- Cd<sub>2</sub>ZnS<sub>2</sub>Te(11-20) [P3m1], slab thickness = 8.3 Å: vdW-DF2 ionization potential 5.72 eV
- ordered Mg<sub>0.5</sub>Cd<sub>0.5</sub>S<sub>0.5</sub>Se<sub>0.5</sub>(11-20) [P3m1], slab thickness = 8.3 Å: mBEEF ionization potential 6.69 eV